{"formula": "thermal ALD of ScSi on Sc/Si-terminated ScSi(010) (axes c < a < b) from Sc(acac)3, then Si3H8", "case": "doses: 10 Pa for 2 s then 100 Pa for 10 s, with 5 s purges, acac: acetylacetonate", "xc": "a mean-field microkinetic model on rev-vdW-DF2 (worse than guessing on published processes)", "remark": "this model missed its lab check; the model has no silicide that is richer in Si; the precursor already loosens a ligand as it lands; the model has no sink for the precursor's carbon, so any that stays limits growth; no growth of ScSi, with solid SiC favoured; that may be false, as this functional puts deposition too far uphill", "net Sc gain per ALD cycle at a substrate temperature of 100 °C [atoms/nm²]": 0.00, "net Sc gain per ALD cycle at a substrate temperature of 200 °C [atoms/nm²]": 0.00, "net Sc gain per ALD cycle at a substrate temperature of 400 °C [atoms/nm²]": 0.00}
{"formula": "HfSiO4", "sg": "I41/amd", "case": "Al on Si's site next to P on Si's site, charge +1, spin 1/2, about Cs symmetry, nucleus: O with 1 Si at 1.63 Å and 2 Hf at 2.11 to 2.31 Å, 2.77 Å from the atom with the most spin, mean of 2 alike", "xc": "HSE06", "¹⁷O hyperfine coupling (Axx + Ayy + Azz)/3 [MHz]": -5.30, "¹⁷O anisotropic hfi parameter (A∥ − a)/2 [MHz]": -5.80, "nuclear quadrupole coupling constant of ¹⁷O [MHz]": 2.95, "quadrupole asymmetry parameter": 0.85, "Voronoi atomic spin population ρ [electrons]": 0.031, "net s-electron spin within the atom's projector augmented-wave sphere [electrons]": 0.001}
{"formula": "alpha-quartz SiO2", "sg": "P3221", "case": "C_O-V_O complex, net spin 1 μB at charge -1 and 0 μB at charge -2", "xc": "HSE06", "remark": "such energies were too low in their lab check", "vertical photoionization energy for electron emission from charge state -2 [eV]": 3.12, "vertical emission energy for radiative hole capture at charge state -2 [eV]": 4.70, "vertical absorption energy for exciting a valence band electron to the defect at charge -1 [eV]": 7.80}
{"formula": "clean GaN(11-20)", "case": "neutral Ca atom on Ga's site, 1.14 nm² cell", "xc": "r²SCAN+rVV10", "avg. Ca-host bond length (Ca in atomic layer 2) [Å]": 2.29, "average bond distance ⟨r⟩ to the surrounding host atoms for Ca in the third atomic plane [Å]": 2.40, "average bond length between Ca and its host neighbors in the fourth atomic layer [Å]": 2.39, "mean host–Ca bond length, layer 5 [Å]": 2.23}
{"formula": "decomposition of MoF5* into MoF4* and F* over the Mo/Si-terminated (110) facet of MoSi2 in its tetragonal phase", "xc": "optB88-vdW//rev-vdW-DF2", "remark": "the same calculation in rev-vdW-DF2 missed its lab check; it probably has a faster way to split", "transition-state energy relative to the adsorbed reactant [eV]": 0.42, "transition-state energy relative to the gas-phase reactant [eV]": -3.15}
{"formula": "elementary step *SiFI → *SiI + *F on the Si/Ti-terminated (131) facet of TiSi2 (C54 structure, a < b < c)", "xc": "harmonic transition-state theory on rev-vdW-DF2", "remark": "this method missed its lab check on barriers", "log10 of the reverse rate coefficient in s⁻¹ per surface site at 300 °C, for unit coverages of the reacting species": 5.8}
{"formula": "scission of surface-bound CHC(O)CO into surface-bound CHCO and CO on Ir(100)", "xc": "r²SCAN+rVV10//rev-vdW-DF2", "remark": "not checked against measurements", "reaction energy for separately adsorbed reactants and products [eV]": -1.48}
{"formula": "Nb atom dissolved interstitially in amorphous Si3N4", "case": "charge +1, Fermi level at mid-gap, mean over cells' lowest sites", "xc": "DD-PBE0 on r²SCAN geometries", "remark": "not checked against measurements; a learned potential made the glass; the guest binds to a flaw of the glass in some cells", "E_sol (ref. free Nb atom) [eV]": -5.21}
{"formula": "HfN", "sg": "Fm-3m", "case": "Cr migration by the interstitial mechanism", "xc": "r2SCAN", "remark": "not checked against measurements", "Em (3D) [eV]": 0.75, "highest saddle-point energy along the Cr diffusion path relative to bulk Cr [eV]": 9.25}
{"formula": "AlN", "case": "Y_Al-Zn_Al complex, charge -1", "xc": "r2SCAN", "QTAIM charge of a single N atom 1.4 Å away from the defect centre [e]": -2.13, "QTAIM charge of a single N atom 2.3 Å away from the defect centre [e]": -2.29, "average Bader charge of 2 N atoms 2.5 Å from the defect center [e]": -2.26, "QTAIM charge of a single Al atom 2.7 Å away from the defect centre [e]": 2.41, "average Bader charge of 2 N atoms 3.3 Å from the defect center [e]": -2.29, "QTAIM charge of a single N atom 3.4 Å away from the defect centre [e]": -2.26}
{"formula": "bixbyite In2O3", "sg": "Ia-3", "case": "Zn on In's site, C2-symmetric In site, charge +3, 2 unpaired electrons, no free-carrier scattering, 1e20 defects/cm³", "xc": "r²SCAN + T-matrix and Boltzmann transport", "remark": "this method missed its lab check on dopants that give free carriers; the defect's scattering is probably a little low; leaves out scattering by the defect's spin or reorientation; rough, as an atom is too loosely held to be harmonic; sensitive to a small gap between the defect's levels", "lattice thermal conductivity at room temperature with defect scattering from force-constant changes only [W/mK]": 7.99}
{"formula": "HfZrO4", "sg": "Pc", "case": "Al_Hf-H_i complex, polar orthorhombic phase, Hf and Zr in alternate (001) planes, charge +1, spin 1/2, about C1 symmetry, nucleus: Hf with 7 O at 2.08 to 2.22 Å, 2.13 Å from the atom with the most spin", "xc": "PBEsol on HSE06 geometries", "remark": "a lower, rearranged state exists; the isotropic part lacks core polarization", "isotropic hyperfine coupling constant of ¹⁷⁷Hf [MHz]": -18.7, "¹⁷⁷Hf anisotropic hyperfine parameter b (A∥ = a + 2b) [MHz]": -0.49}
{"formula": "CoSi2", "sg": "Fm-3m", "case": "Ga_Si center", "xc": "r2SCAN", "Ga Bader charge [e]": 0.49, "μ(Ga) [μ_B]": 0, "relaxation volume [Å^3]": 3.3, "shortest Ga-Co interatomic distance [Å]": 2.37, "shortest Ga-Si interatomic distance [Å]": 2.67}
{"formula": "OH⁻-induced splitting of SiF3-OSiH3 (SiO2 model cluster) at its Si–O bond under aqueous conditions", "case": "2 further explicit waters, etchant at 1 mol/L, associative path", "xc": "PBE0-D3(BJ)/SMD//B3LYP-D4", "remark": "this method missed its lab check", "activation free energy at 25 °C (largest rise from the reactants or any earlier minimum) [kJ/mol]": 69.2, "log10(k_Eyring/s⁻¹) per bond at 25 °C with 1 mol/L etchant": 0.7}
{"formula": "Co(CO)3(NO) adsorbed on Al/Co-terminated CoAl(110) precovered with 4.4 CH3 per nm²", "case": "0.91 nm² cell", "xc": "optB88-vdW//rev-vdW-DF2", "remark": "the same calculation in rev-vdW-DF2 missed its lab check on clean surfaces; the layer rearranges into a higher form than its reference, and a lower one may exist; an adsorbed state may be short-lived", "ΔE_ads relative to the clean surface (positive = weaker adsorption) [eV]": 0.23}
{"formula": "α-As2Te3", "case": "Ar_i center", "xc": "HSE06", "remark": "this charge state isn't settled", "closest argon–tellurium distance, charge state +2 [Å]": 3.13, "closest argon–tellurium distance, charge state 0 [Å]": 3.09}